non-crystalline In–Ga–Zn oxide with [In]:[Ga]:[Zn] = 3:1:1, O atom (bonded to 3 In and 1 Ga; to 2 In and 1 Ga without the defect; 2.93 Å from the defect) at an O vacancy holding one H (charge +1; as H on metal; the missing O was bonded to 2 In, 1 Ga and 1 Zn; nearest metals Ga at 1.7 Å, In at 2.2 Å, In at 2.3 Å, Zn at 2.7 Å and Ga at 3.2 Å) by r2SCAN (remark: such values missed their lab check; a learned potential made the glass; includes a lasting rearrangement of the glass) => ¹⁷O C_Q 3.50 MHz, η_Q 0.40